First-principles data

Task: estimate the BLYP result for TaTi2N3 (tantalum titanium nitride) (No. 38) (remark: doubtful: it includes the strain energy of another functional's geometry).
Answer: enthalpy of formation -1.42 eV per atom

Task: estimate the PBEsol+U result for CuAgB2S4 (No. 82) (under biaxial strain of -1.2% in the (100) plane).
Answer: mean atomic volume 14.6 Å³ per atom

Task: estimate the TPSSh result for Cs2NaInH6 (Fm-3m) (at 4.5 GPa).
Answer: computed Eg (direct) 3.069 eV

Task: estimate the PET-OMAD-S (machine-learned potential) result for the Sc-Cu-Al compound Sc2CuAl (No. 38).
Answer: lowest zone-center optical phonon frequency (negative if imaginary) 128.0 1/cm

Q: What does GGA-PBEsol give for Cu4Mg2SiGeS8 (No. 6)?
A: The lowest zone-center optical phonon frequency (negative if imaginary) is 56.85 1/cm.

Task: estimate the PET-MAD-S 1.6 (machine-learned potential) result for Cd3Mg3Se5Te (P3m1).
Answer: lowest zone-center optical phonon frequency (negative if imaginary) 23.88 1/cm

Task: estimate the HSE06 result for La2Fe2O3S2 (I4/mmm) (remark: doubtful).
Answer: computed band gap 1.71 eV

Task: estimate the LDA result for CuCdAlS3 (copper cadmium aluminum sulfide) (No. 8) (remark: doubtful: it includes the strain energy of another functional's geometry).
Answer: enthalpy of formation -0.82 eV per atom

Task: estimate the r²SCAN result for BaSr2La3N3O3 (Cm).
Answer: average distance from Ba to its 6 nearest neighbors 2.806 Å and average distance from Sr to its 6 nearest neighbors 2.700 Å

Q: What does r2SCAN+rVV10 give for the Sc-Pb compound Sc3Pb (No. 194)?
A: The mean atomic volume is 23.3 Å³ per atom.

Task: estimate the MACE-MPA-0 (machine-learned potential) result for the V-W compound V3W5 (No. 123) (remark: without LO-TO splitting).
Answer: top zone-centre optical mode 293 1/cm

Task: estimate the GGA-PBEsol result for Cd5PbSSe5 (No. 146) (remark: without LO-TO splitting).
Answer: top zone-centre optical mode 245 1/cm